DFT results

Formula, System, Method, Remark, Static permittivity perpendicular to c (at fixed strain), Static permittivity along c (at fixed strain)
wurtzite Al0.75Sc0.25N in which Be replaces 18.8% of the cations and 6.25% of the N sites are left vacant for charge compensation, "zero stress, one Al27Sc12Be9N45 special quasirandom structure (SQS)", r²SCAN+rVV10, -, 9.35, 14.22
B-substituted wurtzite Ga0.75Sc0.25N (4.17% cation-site substitution), "zero stress, one Ga34Sc12B2N48 special quasirandom structure (SQS)", DFT-LDA, not checked against measurements, 10.84, 13.27
wurtzite-structure GaN containing 16.7 at.% zinc and 16.7 at.% hafnium relative to total cations, "(0001) film, 0% epitaxial strain, one Ga32Zn8Hf8N48 SQS supercell", r2SCAN meta-GGA, not checked against measurements, 10.79, 13.39
wurtzite AlN with Yb on 4.17% of the cation sites, "stress-free, one quasi-random Al46Yb2N48 cell", HSE06 hybrid DFT, -, 7.96, 9.51